Task: estimate the DFT (LDA) result for Sc-alloyed AlN in the layered hexagonal phase (layers held flat, 25% Sc on cation sites, ordered in full columns along c) (stress-free, Al36Sc12N48 cell) (remark: not checked against measurements).
Answer: total energy difference with respect to the wurtzite phase 91.0 meV per formula unit

Task: estimate the HSE06 on r2SCAN+rVV10 geometries result for zincblende Al₀.₇₅Sc₀.₂₅N with 12.5% Ti and 4.17% charge-compensating vacancies on the cation sublattice (stress-free, one quasi-random Al28Sc12Ti6N48 cell) (remark: not checked against measurements).
Answer: total energy difference with respect to the wurtzite phase 116.6 meV per formula unit

Q: What does HSE06 on r2SCAN+rVV10 geometries give for zinc blende AlN with Cr on 8.33% of the cation sites (stress-free, one quasi-random Al44Cr4N48 cell) (remark: not checked against measurements)?
A: The total energy difference with respect to the wurtzite phase is 51.2 meV per formula unit.

Task: estimate the DFT-r2SCAN result for Al₀.₆₇Sc₀.₃₃N with 12.5% cation-site Gd doping in the layered-hexagonal (h-BN-type) phase, layers held planar (stress-free, one quasi-random Al26Sc16Gd6N48 cell) (remark: not checked against measurements).
Answer: total energy difference with respect to the wurtzite phase 121.5 meV per formula unit

Task: estimate the r2SCAN+rVV10 result for Li/In co-substituted ZnO in the layered hexagonal phase, kept flat, with cation-site fractions of 8.33% and 8.33%, respectively (stress-free, one quasi-random Zn40Li4In4O48 cell) (remark: not checked against measurements).
Answer: total energy difference with respect to the wurtzite phase 62.9 meV per formula unit

Task: estimate the HSE06 on r2SCAN+rVV10 geometries result for layered hexagonal (held flat) AlN with Lu on 50% of the cation sites (stress-free, one quasi-random Al24Lu24N48 cell) (remark: not checked against measurements).
Answer: total energy difference with respect to the wurtzite phase 116.5 meV per formula unit

Task: estimate the r2SCAN+rVV10 result for gallium-doped zinc blende Al₀.₇₅Sc₀.₂₅N, 16.7 at.% on the cation sublattice (stress-free, one quasi-random Al28Sc12Ga8N48 cell) (remark: not checked against measurements).
Answer: total energy difference with respect to the wurtzite phase 89.8 meV per formula unit

Q: What does DFT-PBEsol give for rock salt GaN with Si on 6.25% of the cation sites and compensating vacancies on 2.08% of the cation sites (stress-free, one quasi-random Ga44Si3N48 cell) (remark: the same calculation in r2SCAN+rVV10 missed its lab check)?
A: The total energy difference with respect to the wurtzite phase is 791.7 meV per formula unit.

Task: estimate the DFT (LDA) result for rock salt AlN with Ga on 16.7% of the cation sites (stress-free, one quasi-random Al40Ga8N48 cell) (remark: the same calculation in r2SCAN+rVV10 missed its lab check).
Answer: total energy difference with respect to the wurtzite phase 333.9 meV per formula unit

Q: What does DFT-r2SCAN give for layered hexagonal (held flat) GaN with Be on 6.25% of the cation sites and compensating vacancies on 2.08% of the N sites (stress-free, one quasi-random Ga45Be3N47 cell) (remark: not checked against measurements)?
A: The total energy difference with respect to the wurtzite phase is 452.2 meV per formula unit.

Q: What does r2SCAN+rVV10 give for the rock-salt phase of GaN containing 12.5 at.% Mg (cation basis) with a compensating N-site vacancy fraction of 4.17% (stress-free, one quasi-random Ga42Mg6N46 cell) (remark: this method missed its lab check)?
A: The total energy difference with respect to the wurtzite phase is 598.7 meV per formula unit.

Q: What does DFT-PBEsol give for sphalerite-structure GaN:(Zn,Mo) with 6.25 at.% Zn and 2.08 at.% Mo relative to all cations (stress-free, one quasi-random Ga44Zn3MoN48 cell) (remark: not checked against measurements)?
A: The total energy difference with respect to the wurtzite phase is 1.0 meV per formula unit.